## reaction TiCpCl3* → Ti(cyclo[CCHCHCHCH])Cl3* + H* on Si/Ti-terminated C54-TiSi2(131) (axes a < b < c)
harmonic transition-state theory on RPBE//rev-vdW-DF2 results
remark: the barrier may be too low, as DFT didn't follow the whole path; a much lower path may exist; it probably has a faster way to split
log10 of the forward rate constant in s⁻¹ (200 °C): -1.3
log10 of the forward rate constant in s⁻¹ (300 °C): 1.1
log10 of the forward rate constant in s⁻¹ (400 °C): 2.7
log10 of the reaction probability per collision from the gas (300 °C): -9.4

## reaction RuF₅* → RuF₄* + F* on Ru/Si-terminated CsCl-type RuSi(110) with 7.2 CH₃ per nm² preadsorbed, A = 0.97 nm²
harmonic transition-state theory on optB88-vdW//rev-vdW-DF2 results
remark: the same calculation in rev-vdW-DF2 missed its lab check on clean surfaces' barriers; the surface itself rearranges; the layer rearranges into a higher form than its reference, and a lower one may exist; the saddle has no imaginary mode on a rigid slab; the saddle is mainly another motion than the bond's breaking; may be too fast, as any rise to the separated fragments isn't counted
log10 of the forward rate constant in s⁻¹ (200 °C): 8.2
log10 of the forward rate constant in s⁻¹ (300 °C): 9.1
log10 of the forward rate constant in s⁻¹ (400 °C): 9.8

## the reaction N2H4* → NH2NH* + H* on Rh(111) precovered with 11.9 F per nm², 1.01 nm² cell
harmonic transition-state theory on RPBE//rev-vdW-DF2 results
remark: a lower path, on which other bonds change too, may exist
log10 of the forward rate constant in s⁻¹ (200 °C): -10.8
log10 of the forward rate constant in s⁻¹ (300 °C): -6.5
log10 of the forward rate constant in s⁻¹ (400 °C): -3.5
log10 of the backward rate constant in s⁻¹ (300 °C, per site at unit coverages): 0.8

## the reaction RuH2(PF3)4* → RuH2(PF3)3* + PF3* on Al/Ru-terminated RuAl(110)
harmonic transition-state theory on r²SCAN+rVV10//rev-vdW-DF2 results
remark: the same calculation in rev-vdW-DF2 missed its lab check on barriers; a pose with a barely broken bond is lower; only an estimate, as no saddle converged; the slab's lower magnetic state isn't used
log10 of the forward rate constant in s⁻¹ (200 °C): 9.5
log10 of the forward rate constant in s⁻¹ (300 °C): 10.0
log10 of the forward rate constant in s⁻¹ (400 °C): 10.4

## the reaction CH2CHCH* + O* → CHCHCH* + OH* on Pt(111)
harmonic transition-state theory on rev-vdW-DF2 results
remark: this method missed its lab check on barriers
log10 of the forward rate constant in s⁻¹ (200 °C, per site at unit coverages): 0.9
log10 of the forward rate constant in s⁻¹ (300 °C, per site at unit coverages): 3.1
log10 of the forward rate constant in s⁻¹ (400 °C, per site at unit coverages): 4.6
log10 of the backward rate constant in s⁻¹ (300 °C, per site at unit coverages): 4.2

## Ni(CO)$_{4}$(ads) → Ni(CO)$_{3}$(ads) + CO(ads) on NiSi$_{2}$(111) (Si termination, Ni precoverage 15.6 nm⁻²), slab area 1.15 × 10⁻¹⁴ cm² per cell
harmonic transition-state theory on RPBE//rev-vdW-DF2 results
remark: an adsorbed state may be short-lived; it may split as it lands; the saddle is mainly another motion than the bond's breaking
log10 of the forward rate constant in s⁻¹ (200 °C): 10.8
log10 of the forward rate constant in s⁻¹ (300 °C): 11.1
log10 of the forward rate constant in s⁻¹ (400 °C): 11.3

## reaction MoH(Cp)* → Mo(Cp)* + H* on Mo/Si-terminated tetragonal MoSi2(110)
harmonic transition-state theory on rev-vdW-DF2 results
remark: this method missed its lab check on barriers
log10 of the forward rate constant in s⁻¹ (200 °C): 5.9
log10 of the forward rate constant in s⁻¹ (300 °C): 7.5
log10 of the forward rate constant in s⁻¹ (400 °C): 8.6
log10 of the backward rate constant in s⁻¹ (300 °C, per site at unit coverages): 13.1

## dissociation of adsorbed H$_{2}$O into adsorbed OH and H on the O-covered, Si-terminated Mo$_{3}$Si(110) surface (17.7 O nm⁻²), slab area 1.35 × 10⁻¹⁴ cm² per cell
harmonic transition-state theory on RPBE//rev-vdW-DF2 results
remark: the surface itself rearranges; the layer rearranges into a lower form than its reference; the layer has a lower arrangement that the search missed; the barrier may be far too high, as the path may not begin at the reactant's lowest pose; counts from the reactant's rearranged layer; the top may be too high, as its layer is in a higher form than the reactant's; may include a further rebuilding of the surface; only an estimate, as no saddle converged; may be too fast, as any rise to the separated fragments isn't counted
log10 of the forward rate constant in s⁻¹ (200 °C): -14.7
log10 of the forward rate constant in s⁻¹ (300 °C): -9.9
log10 of the forward rate constant in s⁻¹ (400 °C): -6.5